Computed values

A neutral rhodium-on-copper antisite (Rh_Cu) in intermetallic RhCu (I41/amd) (32-atom cell, Cu-rich) was studied in PET-MAD-S 1.6 (machine-learned potential), where its formation energy equals -0.06 eV.
Within PBEsol, a neutral Al-on-Ga antisite in Pd4GaAl3 (R3) (32-atom cell, from the pure elements) is found to have a formation energy of -0.48 eV.
A neutral interstitial oxygen atom (O_i) in titanium molybdenum aluminum carbide Ti3Mo2Al2C3 (R3m) (40-atom cell, from the pure elements) was studied in r²SCAN, where its formation energy equals -3.83 eV.
A neutral Hf vacancy in HfNbO4 (P-421m) (24-atom cell, from the pure elements) was studied in WC (remark: doubtful: it includes the strain energy of another functional's geometry), where its formation energy equals 3.79 eV.
Within HSE06, the neutral rhodium vacancy (V_Rh) (next to 6 Ga and 3 Mg) in intermetallic MgRhGa (P31m) (27-atom cell, from the pure elements) (remark: doubtful: it includes the strain energy of another functional's geometry) is found to have a formation energy of 1.73 eV.
Within PBEsol, a neutral Pd-on-In antisite (next to 12 Pd) in Pd7In3 (C2/m) (30-atom cell, Pd-rich) (remark: doubtful: it relaxed to a cell whose proportions differ from the given one's by over 8%) is found to have a formation energy of 0.10 eV.
Within PBEsol, the neutral scandium vacancy (V_Sc) in intermetallic Mg2ScSn (P4/mmm) (32-atom cell, from the pure elements) is found to have a formation energy of 1.70 eV.
A neutral calcium-on-lanthanum antisite (Ca_La) in calcium lanthanum selenide CaLaSe2 (P4/mmm) (32-atom cell, from the pure elements) was studied in SG4 (remark: doubtful: it includes the strain energy of another functional's geometry), where its formation energy equals 0.12 eV.
A neutral Ti vacancy (site 1 of 2) in Ti3Pt3GeSi2 (Imm2) (36-atom cell, from the pure elements) was studied in r²SCAN, where its formation energy equals 4.64 eV.
The neutral silicon vacancy (V_Si) (site 4 of 5) in Ge7Si5 (Pm) (24-atom cell, Ge-rich) was studied in MS0 (remark: doubtful: it includes the strain energy of another functional's geometry), where its formation energy equals 2.91 eV.
A neutral Rh vacancy in Zr6RhSn (Pm-3) (32-atom cell, from the pure elements) was studied in PET-OMat-S (machine-learned potential), where its formation energy equals 3.33 eV.
Within PBEsol, a neutral molybdenum-on-platinum antisite (Mo_Pt) (site 5 of 5) in intermetallic MoCoPt14 (P4/mmm) (32-atom cell, from the pure elements) is found to have a formation energy of -0.98 eV.
Within PBEsol, the neutral zirconium vacancy (V_Zr) in intermetallic ZrMnPt2 (I4/mmm) (32-atom cell, from the pure elements) is found to have a formation energy of 3.71 eV.
A neutral copper-on-palladium antisite (Cu_Pd) in intermetallic CaLaPdCu (F-43m) (32-atom cell, from the pure elements) was studied in PBEsol, where its formation energy equals 1.24 eV.
Within LDA, a neutral Al vacancy (site 1 of 5) in Ag5Al7 (Pm) (24-atom cell, Al-rich) (remark: doubtful: it includes the strain energy of another functional's geometry) is found to have a formation energy of 0.97 eV.
Within r²SCAN, a neutral Nb-on-W antisite in NbW2Mo8 (C2/m) (33-atom cell, from the pure elements) is found to have a formation energy of -0.38 eV.
Within PBEsol, a neutral gallium-on-aluminum antisite (Ga_Al) (site 3 of 3) in indium gallium aluminum nitride InGa3Al3N7 (R3m) (42-atom cell, from the pure elements) is found to have a formation energy of 1.66 eV.
A neutral selenium-on-sulfur antisite (Se_S) (site 3 of 3) in GaIn5Se3S3 (P1) (36-atom cell, from the pure elements) was studied in r2SCAN+D3(BJ), where its formation energy equals 0.14 eV.
A neutral Zn vacancy in MgZnTe2 (Pnma) (32-atom cell, from the pure elements) was studied in PET-OMat-S+D3(BJ) (machine-learned potential), where its formation energy equals 2.02 eV.
A neutral Ga vacancy in Mg2Ir2Ga (P4/mbm) (40-atom cell, from the pure elements) was studied in PET-OMAD-S (machine-learned potential), where its formation energy equals 3.33 eV.
The neutral titanium vacancy (V_Ti) (next to 4 Mo and 10 Ti) in intermetallic Ti4Mo (P-1) (30-atom cell, Ti-rich) was studied in HSE06 (remark: doubtful: it includes the strain energy of another functional's geometry), where its formation energy equals 0.80 eV.
A neutral yttrium-on-nickel antisite (Y_Ni) (site 2 of 4) in intermetallic Y3Ni8Ag (Cm) (36-atom cell, from the pure elements) was studied in PET-OMat-S (machine-learned potential), where its formation energy equals 2.51 eV.
Within r²SCAN, the neutral chromium vacancy (V_Cr) in chromium platinum antimonide CrPt6Sb (P4/mmm) (32-atom cell, from the pure elements) is found to have a formation energy of 1.52 eV.
The neutral tellurium self-interstitial (Te_i) in ReMo3S6Te2 (Pmm2) (24-atom cell, from the pure elements) was studied in r2SCAN+D3(BJ), where its formation energy equals 3.18 eV.
The neutral tin vacancy (V_Sn) (site 1 of 3) in Sn3Si4C3 (Cm) (30-atom cell, from the pure elements) was studied in HSE06 (remark: doubtful: it includes the strain energy of another functional's geometry), where its formation energy equals -1.03 eV.
The neutral zirconium vacancy (V_Zr) (next to 6 Al, 7 Au and 1 Ni) in intermetallic Zr2NiAu3Al2 (P3m1) (32-atom cell, from the pure elements) was studied in HSE06 (remark: doubtful: it includes the strain energy of another functional's geometry), where its formation energy equals 2.99 eV.
Within r²SCAN, a neutral tellurium-on-sulfur antisite (Te_S) (site 3 of 3) in a sheet of Hf2S3Te (36-atom cell, from the pure elements) is found to have a formation energy of 1.33 eV.
Within BLYP, the neutral calcium vacancy (V_Ca) in calcium metagermanate (CaGeO3) (R-3) (40-atom cell, from the pure elements) (remark: doubtful: it includes the strain energy of another functional's geometry) is found to have a formation energy of 8.42 eV.
A neutral Ga vacancy (site 1 of 3) in In2Ga3P3As2 (R3m) (40-atom cell, from the pure elements) was studied in r²SCAN (remark: doubtful), where its formation energy equals 3.37 eV.
Within optB88-vdW, a neutral barium-on-calcium antisite (Ba_Ca) (next to 12 Al, 3 Ba and 1 Ca) in intermetallic BaCa3Al8 (R3m) (48-atom cell, from the pure elements) (remark: doubtful: it includes the strain energy of another functional's geometry) is found to have a formation energy of 0.25 eV.
Within MACE-MPA-0 (machine-learned potential), a neutral magnesium-on-cadmium antisite (Mg_Cd) (site 2 of 2) in magnesium cadmium zinc sulfide Mg3Cd2Zn3S8 (Pm) (32-atom cell, from the pure elements) is found to have a formation energy of -1.62 eV.
The neutral tin vacancy (V_Sn) in intermetallic Nb2CuSn (P4/mmm) (32-atom cell, from the pure elements) was studied in SevenNet-0 (machine-learned potential), where its formation energy equals 3.44 eV.